| crystal | space group | method | electronic DOS at the Fermi energy [per eV per atom] |
|---|---|---|---|
| TiTaWIr | F4̄3m | r²SCAN | 0.21 |
| La₆AlSi₂ | Immm | r²SCAN | 0.80 |
| LaPd₆Al₁₂ | R3̄m | r²SCAN | 0.32 |
| Y2V4Al3N3 | C2/c | r²SCAN | 0.45 |
| HfZrPd₄Zn₂ | P4/mmm | r²SCAN | 0.54 |
| Ca₂Mn₂C₂N | C2/m | r²SCAN | 0.22 |
| La4Rh2Zn5 | P2/m | r²SCAN | 0.72 |
| CaLaY2Te4 | P2/m | r2SCAN+rVV10 | 0.51 |
| Sc₆Cu₅Au | Cmmm | r²SCAN | 0.63 |
| Ti₃MoZn₂ | P4/mmm | r²SCAN | 0.81 |
| MgPd2Zn3 | C2/c | r²SCAN | 0.29 |
| Pd13S3 | Fd-3m | r²SCAN | 0.72 |
| UOS | P4/nmm | r²SCAN | 0.035 |
| MoCu₄ | I4/mmm | r²SCAN | 0.38 |
| Ba₆PtAu₂S | R3 | r²SCAN | 0.51 |
| LaMgIrSi₂ | I4̄m2 | r²SCAN | 0.38 |
| Zr₉TiIn₂ | P4/mmm | r²SCAN | 0.89 |
| Y2Ga5 | C2/m | r²SCAN | 0.24 |
| AcSi₇P₁₀ | P1 | r²SCAN | 0.22 |
| Ni₂Cu₂Zn₃ | Cmmm | r²SCAN | 0.33 |
| Gd7O12 | R-3 | r²SCAN | 0.50 |
| Sc2TaFe | P4mm | r²SCAN | 1.03 |
| Pt₅AlSb | P4/mmm | r²SCAN | 0.16 |
| MgRh3In2 | P-3m1 | r²SCAN | 0.24 |
| Ba₆As₂PTe | P2₁/c | r2SCAN+rVV10 | 0.31 |
| Hf₃CuZn₃ | Imm2 | r²SCAN | 0.78 |
| Ba5Pd2AlO11 | Pnma | r²SCAN | 0.37 |
| Sc₂IrCuIn₄ | Amm2 | r²SCAN | 0.39 |
| FrAmS₂ | R3̄m | r2SCAN+rVV10 | 0.58 |
| Cu8Al | I4/mmm | r²SCAN | 0.30 |
| CrMnSb2 | P-3m1 | r²SCAN | 0.36 |
| La₅CoGa₂ | Pbam | r²SCAN | 0.81 |